First-principles data

At the DFT (r2SCAN) level, the (11-20) surface of CrB2 in R-3m (7.2 Å film) shows a magnetic moment of 0.20 μB/atom.

At the DFT (r2SCAN) level, Co4Pd8NiPt3 in R3m shows a magnetic moment of 0.78 μB/atom.

According to MVS, the (100) face of VSiSb in P4/nmm (5.3 Å film) has a magnetic moment of 0.44 μB/atom.

According to N12, Co₃Pd₂Ni₃ intermetallic in R3m has a magnetic moment of 0.90 μB/atom.

At the DFT (r2SCAN) level, manganese iron cobalt arsenide (MnFeCo₂As₂) in Pmc2₁ shows a magnetic moment of 1.17 μB/atom.

According to DFT-PBEsol, the (110) face of iron aluminum boride (Fe₃Al₂B₂) in Cmmm (8.5 Å film) has a magnetic moment of 0.53 μB/atom.

According to DFT (r2SCAN), Tb2O3 in P-3m1 has a magnetic moment of 2.40 μB/atom.

According to DFT (r2SCAN), FeRhCoGa intermetallic in F4̄3m has a magnetic moment of 1.25 μB/atom.

At the DFT-PBEsol level, a (100)-oriented film of dititanium carbide (Ti₂C) (about 10 Å thick, with Zr for the outermost Ti) shows a magnetic moment of 0.07 μB/atom.

According to hybrid DFT (HSE06), the (001) face of Mn₂Pd₆Ag intermetallic in C2/m (7.8 Å film) (remark: not the ground state) has a magnetic moment of 1.11 μB/atom.

At the HISS level, the (110) face of cobalt nickel germanide (CoNiGe) in Pmc2₁ (10.0 Å film) shows a magnetic moment of 0.65 μB/atom.

At the v2-sregTM level, Co6AlAgCu6 in Pm shows a magnetic moment of 0.72 μB/atom.

At the DFT (r2SCAN) level, the (101̄1) face of hexagonal close-packed nickel (3.7 Å film) shows a magnetic moment of 0.82 μB/atom.

At the DFT-PBEsol level, RhCo₂ intermetallic in P4/nmm shows a magnetic moment of 1.13 μB/atom.

According to HLE17, the (100) face of manganese zirconium sulfide (MnZrS₃) in P2₁/m (13.9 Å film) has a magnetic moment of 0.97 μB/atom.

At the DFT-PBEsol level, the (110) surface of HoAsO4 in I41/amd (5.0 Å film) shows a magnetic moment of 0.67 μB/atom.

At the hybrid DFT (HSE06) level, a (001)-oriented film of lead ruthenium bismuth oxide (Pb₂RuBiO₆) (about 8 Å thick (on the ordered crystal's own axes)) (remark: not the ground state) shows a magnetic moment of 0.30 μB/atom.

At the DFT (r2SCAN) level, a (001)-oriented film of calcium ruthenium trioxide (CaRuO₃) (about 8 Å thick, with Se for the outermost O) shows a magnetic moment of 0.27 μB/atom.

According to HISS, Ti4IrCo in P4/mmm has a magnetic moment of 0.09 μB/atom.

According to DFT-PBEsol, the (100) face of V₃Co₇ intermetallic in C2/m (12.4 Å film) (remark: doubtful) has a magnetic moment of 0.20 μB/atom.

According to LDA (VWN), L12 Fe3Ga in Pm-3m has a magnetic moment of 1.71 μB/atom.

At the r²SCAN+D3(BJ) level, vanadium oxydifluoride (VOF₂) in Imm2 shows a magnetic moment of 0.25 μB/atom.

At the DFT-PBEsol level, gadolinium scandium antimonide (GdScSb) in P4/nmm shows a magnetic moment of 2.34 μB/atom.

At the hybrid DFT (HSE06) level, the (110) face of ScVAu₄ intermetallic in P4/mmm (9.7 Å film) shows a magnetic moment of 0.47 μB/atom.

At the hybrid DFT (HSE06) level, the (010) face of thallium manganese chloride (TlMnCl₃) in Pnma (3.8 Å film) shows a magnetic moment of 1.00 μB/atom.

According to DFT (LDA), a 2D slab of cobalt rhenium oxide (CoRe₂O₈) in P3̄m1 (2 layers) has a magnetic moment of 0.27 μB/atom.

At the HSE12 level, CoRuAg₃Cu₃ intermetallic in P2/m shows a magnetic moment of 0.39 μB/atom.

At the DFT (r2SCAN) level, the (100) surface of Cs4RhO4 in I4/m (17.2 Å film) (remark: not the ground state) shows a magnetic moment of 0.33 μB/atom.

At the DFT-PBEsol level, a (110)-oriented film of potassium nickel oxide (K₂NiO₂) (about 11 Å thick, with Co for the outermost Ni) shows a magnetic moment of 0.50 μB/atom.

According to DFT-PBEsol, the (110) surface of Nb2CrRu in P4/mmm (6.6 Å film) has a magnetic moment of 0.27 μB/atom.

According to hybrid DFT (HSE06), the (010) face of lithium vanadium fluoride (LiVF₄) in Cmmm (10.0 Å film) has a magnetic moment of 0.33 μB/atom.

According to DFT-PBEsol, the (110) surface of K2MnHgCl6 in P-1 (3.6 Å film) (remark: not the ground state) has a magnetic moment of 0.50 μB/atom.